1. Pm-3n Nb3Pt(100) on Pnma Sb2Se3(100): r2SCAN+rVV10 with HSE06 band edges (remark: this method failed a lab check: a barrier's change between two metals on one substrate) electron barrier 0.341 eV, hole barrier 1.00 eV
2. cubic Xe(111) on cubic Si(111), coincidence cell 2: r2SCAN+rVV10 shortest distance across 3.74 Å
3. Fd-3m Ge(110) on Pnma SnS(100), fit 2: r2SCAN+rVV10 work of separation 0.488 J/m², shortest distance across 2.41 Å, interface dipole 0.573 eV
4. cubic ScPt(111) on cubic ThO2(111): r2SCAN+rVV10 shortest distance across 2.03 Å, interface dipole 1.43 eV
5. monolayer PtTe2 supported on Nb(100): r2SCAN+rVV10 (remark: the sheet didn't stay whole) unrelaxed work of separation 3.30 J/m², spacing 2.04 Å, work function of the contact 3.65 eV, change of vacuum level on adding the sheet 1.03 eV
6. cubic GaAs(111)B on orthorhombic YCuS2(001), coincidence cell 2: r2SCAN+rVV10 work of separation 0.565 J/m², shortest distance across 2.28 Å, interface dipole 0.269 eV
7. hexagonal CdSe(10-10)/cubic NaBr(100): r2SCAN+rVV10 with HSE06 band edges valence offset (film less substrate) 1.45 eV, conduction offset (film less substrate) -2.43 eV
8. cubic Cu3NbSe4(100)/cubic Si(100): r2SCAN+rVV10 with HSE06 band edges valence offset (film less substrate) -0.693 eV, conduction offset (film less substrate) 0.340 eV
9. film of Ir(111) on TiO2-terminated SrTiO3(001) (cubic perovskite structure): r2SCAN+rVV10 with HSE06 band edges electron barrier 0.516 eV
10. interface between Zr0.7P0.3O2.15 and 4H-SiC: r2SCAN with hybrid band edges (remark: a learned potential made the glass; this method failed a lab check: barrier for electrons) electron barrier 1.13 eV
11. rutile-type IrO2(100) on top of cubic AlAs(110): r2SCAN+rVV10 with HSE06 band edges (remark: this method failed a lab check: a barrier's change between two metals on one substrate) electron barrier 1.38 eV, hole barrier 0.597 eV
12. bilayer with PtSe2 on top of WSeTe: r2SCAN+rVV10 with HSE06 band edges electron barrier from the lower sheet into the upper -0.784 eV
13. Pm-3m LaPd3(110) on Fm-3m Ni(110): r2SCAN+rVV10 work of separation 3.45 J/m², shortest distance across 2.43 Å, contact potential -0.125 eV
14. tetragonal AgTaF6(001) on sillenite-type Bi12GeO20(100): r2SCAN+rVV10 work of separation 0.686 J/m², shortest distance across 2.24 Å, interface dipole 0.553 eV
15. rhombohedral PtTe(0001) on cubic Ge(111): r2SCAN+rVV10 shortest distance across 2.69 Å, interface dipole 0.521 eV
16. rhombohedral Pt3Te4(0001) on tetragonal Hf3Te2(001): r2SCAN+rVV10 work of separation 0.366 J/m², shortest distance across 3.54 Å, contact potential 0.688 eV
17. hexagonal Mo2GaC(0001) on top of cubic LaP(100): r2SCAN+rVV10 with HSE06 band edges (remark: this method failed a lab check: a barrier's change between two metals on one substrate) electron barrier -0.500 eV, hole barrier 0.574 eV
18. fcc Cu(100) on pyrochlore Gd2Sn2O7(110): r2SCAN+rVV10 shortest distance across 1.94 Å, interface dipole 0.585 eV
19. face-centered cubic Pt(111) on tetragonal Hf3Si2(100): r2SCAN+rVV10 work of separation 5.82 J/m², shortest distance across 2.34 Å, contact potential 2.37 eV
20. P21/m V2O5(001) on P-3m1 Ge2Sb2Te5(0001): r2SCAN+rVV10 work of separation 0.372 J/m², shortest distance across 2.90 Å, interface dipole 2.57 eV
21. face-centered cubic Pt(111) on monoclinic SrBi2O4(100): r2SCAN+rVV10 (remark: this method failed a lab check: work of separation) work of separation 1.04 J/m²
22. antiferroelectric PbZrO3(100) on cubic SrTiO3(100): r2SCAN+rVV10 work of separation 1.01 J/m², shortest distance across 1.96 Å, interface dipole -0.477 eV
23. monolayer PbI2 supported on CoSi2(111): r2SCAN+rVV10 unrelaxed work of separation 0.246 J/m², spacing 3.38 Å, work function of the contact 5.21 eV, change of vacuum level on adding the sheet -0.355 eV
24. orthorhombic WTe2(001) on top of cubic PbTiO3(110): r2SCAN+rVV10 with HSE06 band edges (remark: this method failed a lab check: a barrier's change between two metals on one substrate) electron barrier 0.947 eV, hole barrier 1.76 eV
25. InSe(0001) [P-6m2]/high-temperature BaSiO3(001): r2SCAN+rVV10 with HSE06 band edges valence offset (film less substrate) 1.11 eV, conduction offset (film less substrate) -4.25 eV
26. hexagonal MoTe2(0001)/tetragonal ZnF2(100): r2SCAN+rVV10 with HSE06 band edges valence offset (film less substrate) 4.97 eV, conduction offset (film less substrate) 0.0286 eV
27. body-centered cubic Nb(100) on zircon-type ThSiO4(110), coincidence cell 3: r2SCAN+rVV10 shortest distance across 2.14 Å, interface dipole 0.493 eV
28. monoclinic Pt3Si(110) on top of SnSe(100) [Pnma]: r2SCAN+rVV10 with HSE06 band edges (remark: this method failed a lab check: a barrier's change between two metals on one substrate) electron barrier 0.516 eV, hole barrier 0.467 eV
29. I4/mcm TlInSe2(100) on F-43m GaAs(111)B: r2SCAN+rVV10 work of separation 0.392 J/m², shortest distance across 2.39 Å, interface dipole 0.539 eV
30. tetragonal BaNb4O6(001) on orthorhombic PdSi(011): r2SCAN+rVV10 work of separation 1.32 J/m², shortest distance across 1.75 Å, contact potential -1.88 eV
31. interface of AlAs0.875Sb0.125 with In0.1875Al0.8125As, pseudomorphic on AlAs(001): HSE06 with spin–orbit coupling electron barrier from the first layer into the second 0.104 eV, hole barrier from the first layer into the second 0.119 eV, calculated first layer's gap 1.65 eV, calculated second layer's gap 1.87 eV
32. β-Al0.75In0.25GaO3/β-Al1.25Ga0.75O3 on β-Al0.75In0.25GaO3(010): a dielectric-dependent hybrid with spin–orbit coupling electron barrier from the first layer into the second 0.753 eV, calculated first layer's gap 5.55 eV, calculated second layer's gap 6.40 eV